Within r2SCAN, a neutral O vacancy in Cu13Ta6Nb6O36 [C2/m] (O-rich) is found to have a ΔE_f of 4.3 eV.